According to r²SCAN, AgSSeY in P3m1, no. 156 has a formation energy of -1.5 eV atom⁻¹.
At the TM level, Se5Ti4 in I4/m, no. 87 shows a formation energy of -1.1 eV atom⁻¹.
At the PBEsol level, BaCa2P2 in P-3m1 shows a static dielectric constant ε_0 of 16.
At the HSE06 level, BeHSbSr in P3m1, no. 156 shows a theoretical min. direct gap of 2.762 eV.
According to r2SCAN+D3(BJ), Hf2Se6Sn in P-3m1, no. 164 (under biaxial strain of +1% in the (0001) plane) has a softest optical mode frequency at q = 0 (negative if unstable) of 17.06 cm⁻¹.
According to SCAN, MoRu9W2 in P-3m1, no. 164 has a DOS near E_F (about ±0.4 eV) of 0.852 states/eV per atom.
According to PET-OMat-S (machine-learned potential), Cu2LaSc in P4/mmm, no. 123 has an elastic stiffness c44 of 23.46 GPa, a polycrystalline Poisson's ratio ν (Hill average) of 0.342, a longitudinal acoustic velocity (polycrystalline average) of 3.904 km/s, a polycrystalline transverse sound velocity of 1.913 km/s and an elastic Debye temperature θ_D of 234.1 K.
At the LDA level, MoNiTi2 in Fm-3m, no. 225 shows a volume per atom of 14 Å³/atom.
According to PET-MAD-S 1.6 (machine-learned potential), PdZr2 in I4/mcm, no. 140 has an elastic stiffness c44 of 30.67 GPa, a polycrystalline Poisson's ratio ν (Hill average) of 0.401, a longitudinal acoustic velocity (polycrystalline average) of 4.326 km/s, a polycrystalline transverse sound velocity of 1.756 km/s and an elastic Debye temperature θ_D of 217.0 K.
At the PET-OMat-S (machine-learned potential) level, AuGeIn2Sr in I4mm, no. 107 shows a volume per atom of 25 Å³/atom.
According to QSGW, ScSrTe4Y in P2/m, no. 10 (under biaxial strain of +2.4% in the (001) plane) has a theoretical bandgap energy of 1.8 eV.
According to AM05+SOC, Al2TiZn in I4/mmm, no. 139 has a DOS near E_F (about ±0.2 eV) of 0.823 states/eV per atom and an average band velocity magnitude at E_F of 3.763 10⁵ m/s.
According to optB88-vdW, AgI6LaRb2 in P-3m1, no. 164 has a volume per atom of 43 Å³/atom.
At the SevenNet-l3i5 (machine-learned potential) level, CaAlGeH in P3m1 shows a G_H of 19.35 GPa, a Hill Young's modulus E_H of 51.03 GPa, an elastic stiffness c11 of 102.9 GPa, an elastic stiffness c12 of 50.58 GPa, an elastic stiffness c13 of 35.11 GPa and an elastic stiffness c33 of 40.11 GPa.
At the r²SCAN level, Zn4AsPN6 in Cm shows a mean clamped-ion dielectric constant of 5.354 and a n_avg (long-wavelength limit, mean over directions) of 2.314.
At the r²SCAN level, NbSnTi2 in P4/mmm, no. 123 shows a DOS near E_F (about ±0.2 eV) of 0.694 states/eV per atom, an average band velocity magnitude at E_F of 3.739 10⁵ m/s, a direction-averaged ω_p of 3.921 eV, a basal-plane Drude plasma energy ħω_p of 3.994 eV, a Drude plasma energy ħω_p along the c axis of 3.770 eV and a direction-averaged resistivity scaling figure of merit (ρ_0λ) of 13.58 10⁻¹⁶ Ω m².